First-principles data

compound & system & method & remark & result \\
\hline
CH$_{2}$CO* → CH$_{2}$* + CO* on Al/Ru-terminated RuAl(110) & - & r2SCAN+rVV10//rev-vdW-DF2 & not checked against measurements; the slab's lower magnetic state isn't used & Δ$_{r}$E for separately adsorbed species -0.67 eV \\
decomposition of surface-bound BH$_{3}$ to surface-bound BH$_{2}$ and H on Mo(110) with 6.2 coadsorbed I atoms per nm² & lateral cell area: 1.12 nm² & RPBE//rev-vdW-DF2 & not checked against measurements & Δ$_{r}$E for separately adsorbed species -0.34 eV \\
bare bixbyite Sc2O3(111) & ligand transfer O* + SF4 → O-SF3* + F*, which hands F to a top Sc atom (originally bonded to 5 O), 1.67 nm² cell & ωB97M-V//r2SCAN+rVV10 & not checked against measurements; the ligand ends on another atom & reaction energy referenced to the separated reactants -1.86 eV; ΔE$_{rxn}$ (separated reactants → product, most favourable site found) -2.65 eV \\
clean bixbyite Y$_{2}$O$_{3}$(111) surface & etch step (*Cl)2(*O)2(*OH)3YCl → the surface without it + YCl3(g) (YCl3 leaving; once the site has reacted with 3 HCl), 1.94 nm² slab model & RPBE//r2SCAN+rVV10 & not checked against measurements; it's only for a move to another site & reaction energy to the pre-desorption adsorbed state 0.25 eV \\
Si(100)-(2×1), with one Cl on each dimer atom & etch step Cl(g) → Cl (on its neighbour Si), with none of the surface's bonds parted (the first reaction of Cl• near the Si-Si back bond of (*Si)2(*SiCl)SiCl; doped with As; As in place of a subsurface Si, two bonds from the site), 1.18 nm² cell & r2SCAN+rVV10 & not checked against measurements; the product is barely a minimum; without the halogen atom's spin-orbit coupling & reaction energy referenced to the separated reactants -2.65 eV \\
F-terminated Ge(111) (one F per surface Ge atom) & etch step (*Ge)3GeF + H(g) → (*Ge)2GeHF + *Ge• (H• breaking the Ge-Ge back bond), 1.25 nm² slab model & RPBE//r2SCAN+rVV10 & not checked against measurements; a structure isn't fully relaxed & ΔE$_{rxn}$ from isolated reactants to product -0.97 eV \\
hydrogenation of hfac* by H$_{2}$O* to hfacH* and OH* on Ir(100) & Hhfac: hexafluoroacetylacetone (enol), hfac: hexafluoroacetylacetonate & optB88-vdW//rev-vdW-DF2 & not checked against measurements & Δ$_{r}$E for separately adsorbed species -0.30 eV \\
N$_{2}$H$_{4}$* → 2 NH$_{2}$* on NH-precovered Ru(10$\bar{1}$5) (8.9 NH/nm²) & lateral cell area: 1.35 nm² & rev-vdW-DF2 & not checked against measurements & Δ$_{r}$E for separately adsorbed species -2.22 eV \\